At the r2SCAN+rVV10 level, trigonal La2O3 (0001) on top of GdTaO4 (010) shows a work of separation per unit area of 1.40 J/m2, a shortest interfacial contact distance of 2.29 Å and an interface dipole potential of -1.25 eV. At the r2SCAN+rVV10 level, InGaP2 (100) [zincblende (110)] on top of BaSnO3 (100), coincidence cell 2 shows a work of separation per unit area of 1.04 J/m2, a shortest interfacial contact distance of 2.17 Å and an interface dipole potential of 0.734 eV. According to r2SCAN+rVV10, Pd (111) on top of ZrW2 (111) has a work of separation per unit area of 5.59 J/m2, a shortest interfacial contact distance of 2.66 Å and a work function of Pd minus that of ZrW2 of 0.317 eV. At the r2SCAN+rVV10 level, Ti3InN (100) on top of BaNbO3 (100) shows a work of separation per unit area of 4.18 J/m2, a shortest interfacial contact distance of 2.02 Å and a work function of Ti3InN minus that of BaNbO3 of 1.09 eV.